Calculated properties

Calculations on the reaction WOCl4(g) → W(s) + 2 Cl2(g) + 1/2 O2(g) with optB88-vdW//rev-vdW-DF2 (remark: this method missed its lab check, putting depositions too far uphill) yield a reaction energy (electronic) of 7.44 eV, a ΔG_rxn (200 °C, each gas at 1 bar) of 6.45 eV, a ΔG_rxn (300 °C, each gas at 1 bar) of 6.26 eV and a ΔG_rxn (400 °C, each gas at 1 bar) of 6.07 eV.

With optB88-vdW//rev-vdW-DF2, we obtain for the reaction Ru(tmm)(CO)3(g) + 4 SiHCl3(g) → RuSi(s) + 3 SiCl4(g) + 2 C2H2(g) + 3 CO(g) + 3 H2(g) (tmm: trimethylenemethane) (remark: this method missed its lab check, putting depositions too far uphill) a reaction energy (electronic) of 5.88 eV, a ΔG_rxn (200 °C, each gas at 1 bar) of 1.52 eV, a ΔG_rxn (300 °C, each gas at 1 bar) of 0.73 eV and a ΔG_rxn (400 °C, each gas at 1 bar) of -0.05 eV.

With optB88-vdW//rev-vdW-DF2, we obtain for the reaction 31/2 [NiCl2]2(g) + 7 H2(g) + 12 SiH4(g) → Ni31Si12(s) + 62 HCl(g) (remark: this method missed its lab check, putting depositions too far uphill) a reaction energy (electronic) of -43.51 eV, a ΔG_rxn (200 °C, each gas at 1 bar) of -55.51 eV, a ΔG_rxn (300 °C, each gas at 1 bar) of -57.92 eV and a ΔG_rxn (400 °C, each gas at 1 bar) of -60.37 eV.

Calculations on the reaction 4 RuAl(s) + [Al(N(CH3)2)3]2(g) → 6 AlN(s) + 4 Ru(s) + 3 C(s) + 9 CH4(g) with RPBE//rev-vdW-DF2 (remark: this method missed its lab check, putting depositions too far uphill) yield a reaction energy (electronic) of -12.83 eV, a ΔG_rxn (200 °C, each gas at 1 bar) of -18.16 eV, a ΔG_rxn (300 °C, each gas at 1 bar) of -19.10 eV and a ΔG_rxn (400 °C, each gas at 1 bar) of -20.02 eV.

Calculations on the reaction 4 MoOCl3(g) + 4 CO(g) → Mo(s) + 3 MoCl4(g) + 4 CO2(g) with r2SCAN+rVV10//rev-vdW-DF2 (remark: this method missed its lab check, putting depositions too far uphill) yield a reaction energy (electronic) of -3.59 eV, a ΔG_rxn (200 °C, each gas at 1 bar) of -1.85 eV, a ΔG_rxn (300 °C, each gas at 1 bar) of -1.54 eV and a ΔG_rxn (400 °C, each gas at 1 bar) of -1.23 eV.

Calculations on the reaction 3 Ni(CH2CHCH2)2(g) + SiH4(g) → Ni3Si(s) + 5 CH3CHCH2(g) + CH2CCH2(g) with rev-vdW-DF2 (remark: this method missed its lab check, putting depositions too far uphill) yield a reaction energy (electronic) of -5.09 eV, a ΔG_rxn (200 °C, each gas at 1 bar) of -6.67 eV, a ΔG_rxn (300 °C, each gas at 1 bar) of -7.05 eV and a ΔG_rxn (400 °C, each gas at 1 bar) of -7.43 eV.

With optB88-vdW//rev-vdW-DF2, we obtain for TiCl₄(g) + 8 SiHCl₃(g) → TiSi₂(s) + 4 SiCl₄(g) + 2 SiCl₂(g) + 8 HCl(g) (remark: this method missed its lab check, putting depositions too far uphill) a reaction energy (electronic) of 9.81 eV, a ΔG_rxn (200 °C, each gas at 1 bar) of 6.65 eV, a ΔG_rxn (300 °C, each gas at 1 bar) of 6.04 eV and a ΔG_rxn (400 °C, each gas at 1 bar) of 5.44 eV.

With RPBE//rev-vdW-DF2, we obtain for the reaction NbCp(CO)4(g) + 2 SiHCl3(g) + 17/6 H2(g) → NbSi2(s) + 5/3 CH3CCH(g) + 4 CO(g) + 6 HCl(g) (remark: this method missed its lab check, putting depositions too far uphill) a reaction energy (electronic) of 7.92 eV, a ΔG_rxn (200 °C, each gas at 1 bar) of 3.45 eV, a ΔG_rxn (300 °C, each gas at 1 bar) of 2.56 eV and a ΔG_rxn (400 °C, each gas at 1 bar) of 1.69 eV.